compound	space group	case	method	remark	result
InGaNSb(100) slab	Pmn21, #31	9.6 Å film	LDA	doubtful: it includes the strain energy of another functional's geometry	surface energy 0.4 J/m2
HfZr2Pd	P4/mmm, #123	neutral vacancy on the Hf sublattice, 32-atom cell, from the pure elements	HSE06	doubtful: it includes the strain energy of another functional's geometry	formation energy 3.0 eV
Rh2Sn(110) slab	Pnma, #62	10.0 Å film	HSE06	-	density of states within about 0.2 eV of the Fermi level 0.483 states/eV per atom
Fe6ZrGe4(0001) slab	R-3m, #166	19.7 Å film	optB86b-vdW	not the ground state	work function 5.1 eV
TiTa2W5	I4/mmm, #139	-	HISS	-	density of states within about 0.4 eV of the Fermi level 0.702 states/eV per atom
YSc2In3N6	Pmmm, #47	P replacing N (next to 2 In and 4 Sc), 1 in 12	r2SCAN	-	lattice constant a 3.343 Å; lattice constant b 4.727 Å; lattice constant c 10.06 Å; mean distance from the doped site to its 6 nearest neighbours 2.506 Å; change in volume per atom 5.246 %
Ba2Bi2O7	Imma, #74	Cs replacing Ba (site 2 of 2), 1 in 8	HSE06	-	calculated widest gap near the Fermi level 1.528 eV; calculated gap between filled and empty levels 0.000 eV
Janus SnSSe	P3m1	neutral Sn-on-Se antisite, 27-atom cell, from the pure elements	rev-vdW-DF2	doubtful	formation energy 0.9 eV
Sc2CuGa2	C2/m, #12	-	PBEsol	-	lowest optical phonon at the zone centre (negative if imaginary) 84.28 cm⁻¹
GdIr2Si2	I4/mmm	Ga substituting for Si, 1 in 10	PBEsol	not the ground state	substitution energy 0.8 eV
Ti5TaAl6	Cmmm	-	r2SCAN	-	density of states within about 0.4 eV of the Fermi level 0.708 states/eV per atom
NaBiF6	R-3, #148	neutral vacancy on the Na sublattice, 32-atom cell, from the pure elements	r2SCAN	-	formation energy 8.4 eV